NaLi₂LaP₂ in P3̄m1, calculated at 300 K
functional: r²SCAN
3rd-order/2nd-order force ratio in percent for thermal displacements with classical statistics: 17
four-phonon share of heat-carrying phonon scattering in per cent: 7
Wigner coherence term as a percentage of total κL: 5